Computed values

| formula | space group | functional | volumetric mass density [g cm⁻³] |
|---|---|---|---|
| Sc3Si | P42/n, No. 86 | DFT (r2SCAN) | 3.14 |